{"formula": "Ni4AuAl3", "sg": "P4/mmm", "case": "point defect Va_{Au}[0], 32-atom simulation cell", "xc": "DFT (LDA)", "remark": "doubtful: the average over energy may be far from the value at the Fermi level itself, and can even change the other way", "DOS near E_F (about ±0.4 eV) [states/eV per atom]": 0.477}
{"formula": "(100)-oriented Th2Pd2In surface", "sg": "P4/mbm", "case": "film thickness 7.8 Å", "xc": "r2SCAN+D3(BJ)-ATM+SOC", "work function φ [eV]": 3.2}
{"formula": "ZnAl", "sg": "P4/mmm", "xc": "DFT-r2SCAN", "mean atomic volume [Å3/atom]": 15}
{"formula": "K2Pb2O3", "sg": "I213", "case": "point defect Va_{K}[0], 28-atom simulation cell", "xc": "DFT-HSE06", "remark": "doubtful", "total magnetic moment per cell [Bohr magnetons]": 0.000, "maximum atom-resolved spin moment [Bohr magnetons]": 0.000}
{"formula": "ordered In3Se1.5S2.5", "sg": "R3m", "case": "point defect N_{S} (site 1 of 3), sublattice concentration 1/10", "xc": "DFT-HSE06", "remark": "doubtful: it includes the strain energy of another functional's geometry", "ΔE_sub [eV]": 1.0}
{"formula": "Nb3VCu8", "sg": "C2/m", "xc": "DFT-PBEsol", "remark": "doubtful: it relaxed to a cell whose proportions differ from the given one's by over 8%", "DOS near E_F (about ±0.4 eV) [states/eV per atom]": 0.629, "energy of mixing ΔE_mix (reference states: NbCu2 and VCu2, both in space group Immm) [meV atom⁻¹]": 0.064}
{"formula": "Au6In2Bi3Sb", "sg": "Pm", "xc": "DFT-HSE06", "DOS near E_F (about ±0.4 eV) [states/eV per atom]": 0.313}
{"formula": "Sc3Ir2Co", "sg": "P-3m1", "case": "(10-10) surface, 3.9 Å film", "xc": "DFT-PBEsol", "total magnetic moment per atom [μB/atom]": 0.0}
{"formula": "Ca2AlNbO6", "sg": "P21/c", "xc": "DFT-PBEsol", "remark": "without LO-TO splitting", "highest-frequency Γ mode without LO–TO splitting [cm-1]": 813}
{"formula": "Ta2W3MoN6", "sg": "Cm", "xc": "DFT-PBEsol", "DOS near E_F (about ±0.4 eV) [states/eV per atom]": 0.453}
{"formula": "(10-10)-oriented Zn3S2Te surface", "sg": "P63mc", "case": "film thickness 3.4 Å", "xc": "DFT-HSE06", "calculated direct band gap [eV]": 2.036}
{"formula": "YFBr2", "sg": "P63/mmc", "case": "ultrathin sheet, 2-layer stack", "xc": "HSE06+D3", "calculated bandgap [eV]": 5.2}
{"formula": "Ga3SeS2", "sg": "Cm", "case": "ultrathin sheet, layer count 1", "xc": "TM", "remark": "doubtful", "electron affinity [eV]": 3.5}
{"formula": "(010)-oriented BaHOBr surface", "sg": "Pnma", "case": "film thickness 4.3 Å", "xc": "DFT (LDA)", "electron affinity [eV]": 2.5}
{"formula": "ZrTiSn", "sg": "I4/mmm", "case": "(001) surface, 7.8 Å film", "xc": "DFT-HSE06", "DOS near E_F (about ±0.2 eV) [states/eV per atom]": 0.368, "spin polarization ratio near the Fermi energy [%]": 17.64, "maximum atom-resolved spin moment [Bohr magnetons]": 1.197}
{"formula": "CaPbSn2Te3S", "sg": "C2/m", "xc": "MACE-MPA-0 (machine-learned potential)", "G_Hill [GPa]": 21.54, "polycrystalline Young's modulus (Hill) [GPa]": 54.94, "highest Gamma-point phonon wavenumber of the calculated cell [cm-1]": 178.7, "Voigt-Reuss-Hill Poisson ratio ν_VRH": 0.275, "longitudinal wave velocity of the polycrystalline aggregate [km s⁻¹]": 3.454, "polycrystalline transverse sound velocity [km s⁻¹]": 1.923}